DFT results

| formula | space group | system | method | remark | result |
|---|---|---|---|---|---|
| clean NiAl(110) | - | Si atom (bonded to 2 Cl, and to 2 Ni of the surface) of intact adsorbed SiCl2, surface concentration Γ = 1.08 nm⁻² | PBEsol ΔSCF on r2SCAN+rVV10 geometries | its lab check passed, but had no case like this | Si 2p3/2 BE (vs. EF, one-point calibration to experiment) 100.59 eV |
| p(2×2)-O/Ir(111) (0.25 ML, fcc hollow) | - | surface O atom (bonded to 2 Ir, and to Ru of the adsorbate; 0.4 Å above the adsorbate-free surface's top heavy atom) beside the adsorbed product of the step RuCp2 → Ru(C5H5)* + C5H5*, surface concentration Γ = 0.98 nm⁻² | r2SCAN ΔSCF on r2SCAN+rVV10 geometries | its lab check passed, but had no case like this; the product may have lower forms | O 1s BE (vs. EF, one-point calibration to experiment) 529.82 eV |
| the aqueous cleavage of the Zn-O bond of Zn(OH)(H2O)2-OGa(OH)2(H2O) (a cluster model of an oxide of In, Ga, Zn or Sn, such as IGZO or ITO) by oxalic acid | - | 3 further explicit waters, etchant at 1 mol/L, a path on which the metal first binds the new group | PBE0-D3(BJ)/SMD//B3LYP-D4 | this method missed its lab check; the metal has fewer neighbors than in many solids, so may react far more easily than its film; the metal may hold too few waters; ωB97M-V's barriers on metals are below measured ones; forms with a further bridge, which can be much lower, were left out | Gibbs free energy barrier at 25 °C (largest rise from the reactants or any preceding minimum) 25.3 kJ/mol; log10 of the pseudo-first-order Eyring rate constant per bond in s⁻¹ at 25 °C and 1 mol/L etchant 8.4 |
| substitutional C on the Si site with added H near the SiO₂/4H-SiC{0001} interface | - | 4H-SiC(0001) Si-face/SiO₂, interface no. 1, 5.8 Å on the semiconductor side | HSE06 | one site in one model; not checked against measurements | binding energy (positive if bound) relative to interstitial H 7.0 Å into the 4H-SiC (Fermi level at the CBM of 4H-SiC) 1.05 eV |
| SiO₂(101) (α-cristobalite, single SiOH: 4.9 nm⁻²) | - | Ru atom (in C7H11Ru; bonded to 5 C, and to 2 O of the surface) of the adsorbed product of the step O-H* + Ru(EtCp)(dmpd) → O-Ru(dmpd)* + EtCpH (dmpd = 2,4-dimethylpentadienyl), surface concentration Γ = 0.61 nm⁻² | r2SCAN ΔSCF on r2SCAN+rVV10 geometries | its lab check passed, but had no case like this; its calibration, in a metal, may not carry over; the product may have lower forms; less sure for a transition metal in a compound | EB(Ru 3d5/2) (adsorbate-free surface E_vac = 0, calibrated to one experimental line) 286.54 eV |
| Mo(110) (clean surface) | - | reaction MoO2Cl2 → MoOCl2* + O* at a full inhibitor layer of butanoic acid (bound by nPrCOOH → C4H7O* + O* + ½ H2; 3.9 per nm²), at a gas pressure of 10 Pa, in a 1.54 nm² simulation cell | transition-state theory on r2SCAN+rVV10 | not checked against measurements; a lower path may exist; from a constrained structure, not a true saddle; the inhibitors move aside, over an unknown barrier; the rate leaves out the wait in a deeper state, so may be far too fast; the top may be a constrained point on the way into the layer; with estimated vibrations | lg(r_net / s⁻¹) per site, competing pathways excluded, T = 250 °C 1.5; lg(r_net / s⁻¹) per site, competing pathways excluded, T = 400 °C 1.1; lg(r_net / s⁻¹) per site, competing pathways excluded, T = 550 °C 0.7 |
| gas-phase ligand-exchange reaction AlH(CH₃)₂ + BH₃ → AlH₂(CH₃) + BH₂CH₃ | - | - | ωB97M-V//ωB97X-D3(BJ) | not checked against measurements | 298 K reaction enthalpy -11.8 kJ/mol; ΔG_rxn (100 °C, 1 bar) -16.6 kJ/mol; ΔG_rxn (200 °C, 1 bar) -18.2 kJ/mol; ΔG_rxn (300 °C, 1 bar) -19.7 kJ/mol; ΔG_rxn (400 °C, 1 bar) -21.3 kJ/mol |
| a-HfO₂ with a surface OH coverage of 6.7 per nm² | - | reaction O-[C3H9Si]* + Hf(NMe2)4 → O-Hf(NMe2)3* + [C3H9Si]NMe2 (Hf(NMe2)4 = tetrakis(dimethylamido)hafnium) at a full inhibitor layer of chlorotrimethylsilane (bound by SiMe3Cl + H* → SiC3H9* + HCl; 2.5 per nm²), less one molecule per cell,, at a gas pressure of 10 Pa, in a 1.19 nm² simulation cell | transition-state theory on optB88-vdW//r2SCAN+rVV10 | not checked against measurements; from a constrained structure, not a true saddle; one patch of a glass that a learned potential made; other bonds change too; with estimated vibrations | lg(r_net / s⁻¹) per site, competing pathways excluded, T = 150 °C -5.5; lg(r_net / s⁻¹) per site, competing pathways excluded, T = 250 °C -5.7; lg(r_net / s⁻¹) per site, competing pathways excluded, T = 350 °C -6.0 |
| one oxygen atom introduced into the amorphous W₃₆Si₁₄N₅₀ structure | - | in one cell, at the most stable site, with nearby atoms Si 1.60, Si 1.65, W 2.65 Å away, without zero-point energy | PBEsol on rescaled r2SCAN geometries | not checked against measurements; a learned potential made the glass | solution energy E_sol at the lowest-energy site (per atom, referenced to triplet O₂ gas) -3.86 eV |
| gas-phase dissociative electron attachment e⁻ + BCl2(NMe2) → BCl(NMe2) + Cl⁻ | - | - | CCSD(T)//ωB97X-D3(BJ) | not checked against measurements | Eth (thermochemical, 0 K) 1.60 eV |
| the gas-phase dissociative electron attachment e⁻ + SiCl(NHMe) → Si(NHMe) + Cl⁻ | - | - | r2SCAN-D4//ωB97X-D3(BJ) | not checked against measurements | Eth (thermochemical, 0 K) 0.90 eV |
| hexagonal TaSi₂ (tantalum disilicide) | P6₂22 | Cᵢ | RPBE | not checked against measurements | formation energy relative to the most stable C site in the extreme Ta-rich limit, where a native defect has zero formation energy 1.03 eV; formation energy relative to the most stable C site in the extreme Si-rich limit, where a native defect has zero formation energy 0.85 eV; formation energy above that of the most favorable C site, for chemical potentials at the middle of their allowed range 0.09 eV |
| isolated slab with 8 metal-atom layers built from bulk P42/nmc ZrO₂ in the (112) orientation | - | indices for (a, b, c) = (3.6, 3.6, 5.2) Å, 1 NH₃(ads) per 37 Å² on each side | r2SCAN+rVV10 | not checked against measurements; it may have no barrier to the lower form; sensitive to the arrangement of H; only metastable | ⟨q_Bader⟩ of cations in cation layer 7 (numbered from the higher-E_vac side) 2.67 e; ⟨q_Bader⟩ of cations in cation layer 8 (numbered from the higher-E_vac side) 2.63 e |
| amorphous In-Ga-O with In:Ga = 1:5 | - | In atom (with a share of the trapped electrons; neighbours O at 2.13, 2.14, 2.15, 2.24 and 2.49 Å; nearest metal Ga at 2.92 Å; 2.0 Å from the defect) at an O vacancy (charge 0; the missing O was bonded to 2 In and 2 Ga; nearest metals In at 2.0 Å, In at 2.0 Å, Ga at 2.1 Å, Ga at 2.5 Å and Ga at 3.1 Å) | r2SCAN | not checked against measurements; a learned potential made the glass; with the core hole its sign may differ | initial-state ΔBE(In 1s) vs. the In mean in the defect-free film -0.12 eV; initial-state In 1s core-level binding energy shift relative to the same atom in the defect-free structure 0.01 eV |
| the gas-phase ion-pair formation e⁻ + PtF6 → PtF5⁺ + F⁻ + e⁻ | - | - | PBE0-D3(BJ)//ωB97X-D3(BJ) | not checked against measurements | Eth (thermochemical, 0 K) 11.85 eV |
| amorphous mixed oxide of indium, gallium and zinc in the atomic proportions 5:1:6 | - | O atom (bonded to 2 In and 1 Ga; 2.51 Å from the defect) at interstitial H (charge -1; as H on metal; nearest metals In at 1.9 Å, In at 2.0 Å, In at 2.2 Å, Zn at 2.9 Å and In at 3.5 Å) | LAK on r2SCAN geometries | such values missed their lab check; a learned potential made the glass; usually not the lowest form at this charge; includes a lasting rearrangement of the glass | ¹⁷O QCC (C_Q) 4.23 MHz |
| gas-phase dissociative electron attachment e⁻ + 2-C4F6 → CF3CC + CF3⁻ | - | parent molecule: hexafluoro-2-butyne | B2GP-PLYP-D3(BJ)//ωB97X-D3(BJ) | not checked against measurements | Eth (thermochemical, 0 K) 3.72 eV |
| GeH₂(GeH₃)-GeH₃ + H₂O₂ reaction in water (Ge–Ge bond oxidation, Ge cluster model) | - | concerted oxidation with 3 additional explicit waters, etchant concentration 1 mol L⁻¹ | DLPNO-CCSD(T)/CBS//B3LYP-D4 plus ωB97M-V/SMD solvation | this method missed its lab check; B3LYP-D4 and ωB97M-V disagree, so the saddle may be misplaced; ωB97M-V's barriers for Ge and SiGe are far above those from measured etch rates | Gibbs free energy barrier at 25 °C (largest rise from the reactants or any preceding minimum) 159.8 kJ/mol; log10 of the pseudo-first-order Eyring rate constant per bond in s⁻¹ at 25 °C and 1 mol/L etchant -15.2 |
| SiI₂ adsorbed on the (131) surface of C54-phase TiSi₂ with mixed Si/Ti termination (lattice parameters a < b < c) | - | - | r2SCAN+rVV10//rev-vdW-DF2 | the same calculation in rev-vdW-DF2 missed its lab check; some starts fell apart, so it may be short-lived | Ead (negative = bound) -3.36 eV; formation energy relative to HI(g), SiH₄(g) and H₂(g) -3.18 eV |
| a 2-atom Ni cluster on Co(0001) | - | lowest form found, unreacted with the surface | r2SCAN+rVV10 | this method missed its lab check | island binding energy per atom with respect to well-separated adatoms (> 0 if bound) 0.19 eV; dissociation energy for loss of one atom as an isolated adatom 0.37 eV; formation energy per metal atom (reference: bulk metal) 0.88 eV; E_bind per atom, free-atom reference (positive = stable) 3.97 eV |
| Al(2,4-pentanedionato)(CH₃) adsorbed on the (111) face of Pt | - | acac: acetylacetonate | r2SCAN+rVV10//rev-vdW-DF2 | the same calculation in rev-vdW-DF2 missed its lab check | formation energy ΔEf with respect to solid aluminum and gaseous CH₄, H₂O and H₂ 1.81 eV |
| tetragonal Y-Au-Sn compound Y₂Au₂Sn | P4₂/mnm | after r2SCAN structural relaxation | PBEsol + Boltzmann transport with a constant relaxation time | the same calculation in r2SCAN missed its lab check on Hall coefficients for a constant mean free path; so anisotropic that a polycrystal's value can lie far from the mean | 295 K ordinary Hall coeff. (low field, B along a, − for electrons, + for holes) -2.62 ×10⁻¹⁰ m³/C; low-field ordinary Hall coefficient RH at 295 K for B ∥ c 2.85 ×10⁻¹⁰ m³/C; direction-averaged ordinary low-field Hall coefficient RH at 295 K (negative for electrons) -0.799 ×10⁻¹⁰ m³/C |
| excess Ag atom in non-crystalline W₄N | - | optimized from starting points in the largest free-volume pockets, avg. over sites | RPBE on r2SCAN geometries | the same calculation in r2SCAN missed its lab check; a learned potential made the glass; the glass settled further at some sites; single hops understate the barrier to diffusion | energy barrier of the most facile single hop 2.33 eV; solution energy at the saddle point of the lowest-barrier hop, relative to bulk Ag 4.17 eV |
| step HCl(ad) + O(ad) → OH(ad) + Cl(ad) on the Ni termination of δ-Ni₂Si(100) in the b < a < c cell setting | - | - | r2SCAN+rVV10//rev-vdW-DF2 | the same calculation in rev-vdW-DF2 missed its lab check | Ea relative to separately adsorbed reactants 0.28 eV |